According to HSE06 ΔSCF on r2SCAN+rVV10 geometries, a surface Hf atom (bonded to 6 O, and to O of the adsorbate; 1.5 Å below the adsorbate-free surface's top heavy atom; one of 2 alike) beside intact adsorbed Ti(OiPr)4 on hydroxylated monoclinic HfO₂(-111) surface (2.3 terminal OH/nm², 2.3 bridging OH/nm²) (at a coverage of 0.57/nm²) (remark: its lab check passed, but had no case like this; its calibration, in a metal, may not carry over; less sure for a transition metal in a compound) has an E_B(Hf 4f7/2) (adsorbate-free surface E_vac = 0, calibrated to one experimental line) of 21.30 eV.
According to PBEsol ΔSCF on r2SCAN+rVV10 geometries, a Hf atom (bonded to 4 N, and to 2 N of the surface) of intact adsorbed Hf(NMe2)4 on β-Si₃N₄(10-10) surface with 4.5 NH₂ and 4.5 NH groups per nm² (at a coverage of 0.76/nm²) (remark: its lab check passed, but had no case like this; its calibration, in a metal, may not carry over; less sure for a transition metal in a compound) has an E_B(Hf 4f7/2) (adsorbate-free surface E_vac = 0, calibrated to one experimental line) of 18.31 eV.
At the PBEsol ΔSCF on r2SCAN+rVV10 geometries level, a Hf atom (in Cl2HHfO; bonded to O and 2 Cl, and to 3 O of the surface) of the adsorbed product of the step O-HfCl3* + H2O → O-HfCl2(OH)* + HCl (earlier: HfCl4 binds at O-H and loses Cl as HCl) on hydroxylated monoclinic ZrO₂(001) surface (7.5 bridging OH/nm²) (at a coverage of 0.93/nm²) (remark: its lab check passed, but had no case like this; its calibration, in a metal, may not carry over; the product may have lower forms; less sure for a transition metal in a compound) shows an E_B(Hf 4f7/2) (adsorbate-free surface E_vac = 0, calibrated to one experimental line) of 21.34 eV.
According to HSE06 ΔSCF on r2SCAN+rVV10 geometries, a Hf atom (bonded to 2 H and 12 C) of intact adsorbed HfCp2Me2 on SiO₂ (amorphous, dried, strained and exposed Si, free OH: 1.4/nm²) (at a coverage of 0.69/nm²) (remark: its lab check passed, but had no case like this; one small patch, and a learned potential made the glass; the surface is metastable, as it has a lower form; partly dissociated, with a bond stretched by over 18%; its calibration, in a metal, may not carry over; at best metastable, as a reacted form is lower; less sure for a transition metal in a compound) has an E_B(Hf 4f7/2) (adsorbate-free surface E_vac = 0, calibrated to one experimental line) of 22.75 eV.